Simulation summary

amorphous In-Ga-O with In:Ga = 1:5, In atom (neighbours O at 2.00, 2.04, 2.23, 2.28, 2.45 and 2.47 Å; nearest metal Ga at 3.30 Å; 5.88 Å from the defect) at an O vacancy holding one H (charge 0; as H on metal; the missing O was bonded to 3 Ga; nearest metals Ga at 1.8 Å, Ga at 1.9 Å, Ga at 2.2 Å, Ga at 3.3 Å and In at 3.9 Å)
functional: HSE06 on r2SCAN geometries
remark: not checked against measurements; a learned potential made the glass; the structure isn't a minimum in HSE06; this method's Ga and In couplings were 30 to 70% too small in two measured radicals; the isotropic part lacks core polarization; this form is never the stable one in HSE06
isotropic hyperfine interaction with the indium-115 nucleus: 76.7 MHz
smallest-magnitude principal value of the ¹¹⁵In hyperfine tensor: 75.4 MHz
second-strongest principal hyperfine coupling to the indium-115 nucleus: 75.8 MHz
A_max(¹¹⁵In) (hyperfine principal value of largest magnitude): 79.1 MHz

a free-standing (0001) film of 8 cation layers cut from α (corundum, R-3c) Al2O3, indexed on a 4.8 × 4.8 × 13.0 Å cell, with 1 × (O replaced by NH) on each face per 20 Å² cell
functional: r2SCAN+rVV10
remark: not checked against measurements; sensitive to the arrangement of H
unsigned vacuum potential jump ΔV_vac between opposite faces: 0.01 eV
shift in bulk-based ionization potential from the bare-slab value (averaged over both surfaces): -0.40 eV

MoO2F2 + SiH2Cl2 → MoO(SiH2ClO)ClF2 (addition, gas phase)
functional: ωB97X-D3(BJ)
partial charge on the product's molybdenum atom (Hirshfeld scheme): 1.00 e
partial charge on the product's silicon atom (Hirshfeld scheme): 0.42 e

SiO2 on (001) silicon, Si atom (bonded to 1 F at 1.59 Å, 1 O at 1.62 Å and 2 Si at 2.32 to 2.33 Å; bonded to the added F; 1.3 Å into the Si from the interface) at a Si dangling bond (backed by two Si and one O) with added F (charge 0; 0.7 Å into the Si from the interface) in a stack
functional: HSE06 ΔSCF
remark: atoms' shifts narrowly missed their lab check; one small model of the interface; the frozen core made Si's shifts 12% too large in test molecules
Si 2p XPS chemical shift from the mean binding energy inside the defect-free silicon: 1.81 eV

amorphous form of InGaZnO4, Zn atom (with a share of the trapped electrons; neighbours O at 2.10, 2.12, 2.15 and 2.20 Å; nearest metal In at 2.86 Å; 2.15 Å from the defect) at an O vacancy holding one H (charge -1; as H on metal; the missing O was bonded to 1 In, 1 Ga and 1 Zn; nearest metals In at 1.9 Å, Ga at 2.1 Å, Zn at 2.1 Å, Ga at 2.8 Å and Ga at 3.2 Å)
functional: LAK on r2SCAN geometries
remark: such values missed their lab check; a learned potential made the glass; it may ionize in a larger cell; metals trap two of the electrons, and in HSE06 such forms are almost never as stable as charge +1
⁶⁷Zn quadrupolar coupling constant C_Q: 12.7 MHz
η (EFG): 0.24

amorphous indium gallium zinc oxide with an atomic ratio of In:Ga:Zn = 10:1:1, In atom (bonded to 6 O; 3.97 Å from the defect) at interstitial H (charge -1; as a hydroxyl; nearest metals In at 2.4 Å, In at 2.5 Å, In at 2.6 Å, In at 2.9 Å and In at 3.1 Å)
functional: LAK on r2SCAN geometries
remark: such values missed their lab check, which had only other elements; a learned potential made the glass; it may ionize in a larger cell; metals trap two of the electrons, and in HSE06 such forms are almost never as stable as charge +1
¹¹⁵In NQCC (C_Q): -176 MHz

polar o-ZrO2 with 3.12% of the cations replaced by Zn and 1.56% of the O sites left vacant as compensation, (111) film at -2% biaxial strain, one quasi-random Zr31ZnO63 cell
functional: LDA
remark: not checked against measurements
a-axis lattice constant: 5.167 Å
cell length b: 4.984 Å
c-axis lattice constant: 5.009 Å

one Pb atom on free-standing pristine monolayer InSe
functional: rev-vdW-DF2 on r2SCAN+rVV10 geometries
remark: the same calculation in r2SCAN+rVV10 missed its lab check
E_ads at the most favorable site, referenced to the isolated atom, positive for binding: 1.46 eV
transition-state energy relative to the isolated atom, for passage through the sheet: 0.38 eV